{"formula": "bilayer with PbI2 on top of HfSSe", "xc": "r²SCAN+rVV10", "binding energy [meV/Å²]": 10.5, "spacing [Å]": 3.59, "interface dipole [eV]": -0.0717}
{"formula": "bilayer with ZrSSe on top of HfNI", "xc": "r²SCAN+rVV10", "binding energy [meV/Å²]": 14.7, "spacing [Å]": 3.60, "interface dipole [eV]": 0.140}
{"formula": "bilayer with BiOCl on top of PdS2", "xc": "r²SCAN+rVV10", "binding energy [meV/Å²]": 12.8, "spacing [Å]": 3.18, "interface dipole [eV]": -0.0558}
{"formula": "BN on Sb2Te3", "xc": "r²SCAN+rVV10", "binding energy [meV/Å²]": 14.4, "spacing [Å]": 3.61, "interface dipole [eV]": -0.125}
{"formula": "bilayer with SiH on top of MoSi2N4", "xc": "r²SCAN+rVV10", "binding energy [meV/Å²]": 11.1, "spacing [Å]": 2.61, "interface dipole [eV]": 0.0567}
{"formula": "bilayer with BiBrTe on top of GaS", "xc": "r²SCAN+rVV10", "binding energy [meV/Å²]": 11.8, "spacing [Å]": 3.64, "interface dipole [eV]": 0.0193}
{"formula": "bilayer with PtTeSe on top of ZrSSe", "xc": "r²SCAN+rVV10", "binding energy [meV/Å²]": 14.5, "spacing [Å]": 3.37, "interface dipole [eV]": -0.0424}
{"formula": "MoSeTe on Bi2Te2S", "xc": "r²SCAN+rVV10", "remark": "unreliable, as it has next to no gap", "binding energy [meV/Å²]": 15.6, "spacing [Å]": 3.77, "interface dipole [eV]": -0.0696}
{"formula": "bilayer with CdBr2 on top of MoSe2", "xc": "r²SCAN+rVV10", "binding energy [meV/Å²]": 12.6, "spacing [Å]": 3.54, "interface dipole [eV]": -0.0568}
{"formula": "bilayer with HfSe2 on top of MoS2", "xc": "r²SCAN+rVV10", "binding energy [meV/Å²]": 15.7, "spacing [Å]": 3.41, "interface dipole [eV]": 0.00195}
{"formula": "CaI2 on PtTe2", "xc": "r²SCAN+rVV10", "binding energy [meV/Å²]": 9.79, "spacing [Å]": 3.89, "interface dipole [eV]": -0.106}